bare monoclinic HfO2(-111), surface Hf atom (bonded to 6 O, and to I of the adsorbate; 1.3 Å below the adsorbate-free surface's top heavy atom) beside reacted HI (split into I (on Hf) and H (on O)), coverage 0.76 per nm²
functional: r2SCAN ΔSCF on r2SCAN+rVV10 geometries
remark: its lab check passed, but had no case like this; other products may be lower; less sure for a transition metal in a compound
ΔBE(Hf 4f7/2) vs. the substrate peak: 0.01 eV
Hf 4f7/2 CLS in the initial-state approximation, relative to the substrate peak: 0.07 eV
Hf 4f7/2 core-level shift from the substrate line (final-state part only): -0.06 eV